Calculated properties

Formula, Space group, Case, Method, Remark, Result
WMoO6, Amm2, +2.25% shear strain between [010] and [001], DFT (PBE), doubtful, harmonic average of the effective mass of holes over crystal directions 1.625 m0
trigonal BaBiMn2Sb, #156, -, r2SCAN meta-GGA, -, net magnetic moment μ 0.00 μ_B/atom